An iron interstitial defect in greenockite (cadmium sulphide) was studied in r2SCAN+rVV10, where its Fe–S nearest-neighbour bond length for charge +2 equals 2.27 angstrom and its Fe–S nearest-neighbour bond length for charge +1 equals 2.26 angstrom.

the gas-phase reaction GeH4 + H2O → GeH3(OH) + H2 was studied in transition-state theory on CCSD(T)//PBE0-D3(BJ) (remark: not checked against measurements; the barrier from the reactants' complex may be much higher), where its log10(k′/s⁻¹), with k′ the pseudo-first-order rate constant at 100 Pa co-reactant and 200 °C equals -19.1, its log10(k′/s⁻¹), with k′ the pseudo-first-order rate constant at 100 Pa co-reactant and 300 °C equals -15.0 and its log10(k′/s⁻¹), with k′ the pseudo-first-order rate constant at 100 Pa co-reactant and 400 °C equals -12.1.

Within PBEsol ΔSCF on r2SCAN+rVV10 geometries, an F atom (bonded to Si of the surface) of reacted ClF3 (split into ClF (with no bond to the surface), CH3F (with CH3 from the slab, with no bond to the surface) and F (on Si)) on amorphous SiO$_2$ surface with Si-CH$_3$ species at an areal density of 4.1 nm⁻² (coverage 0.69 per nm²) (remark: not checked against measurements; one small patch, and a learned potential made the glass; other products may be lower) is found to have a F 1s binding energy minus the mean 1s binding energy of the inequivalent F atoms bonded to Cl in gaseous ClF$_3$ of -0.96 eV.

An O atom (neighbours Zn at 1.97 Å (which has 4 O), Zn at 2.04 Å (3 O), Zn at 2.07 Å (4 O), In at 2.13 Å (5 O); 2.78 Å from the defect) at an O vacancy (charge 0; the missing O was bonded to 1 Ga and 2 Zn; nearest metals Zn at 1.6 Å, Ga at 1.7 Å, Zn at 1.8 Å, Zn at 2.7 Å and Zn at 3.3 Å) in non-crystalline InGaZnO$_4$ was studied in HSE06 on r2SCAN geometries (remark: such values missed their lab check; a learned potential made the glass), where its ¹⁷O QCC (C_Q) equals -2.35 MHz and its EFG asymmetry parameter η equals 0.71.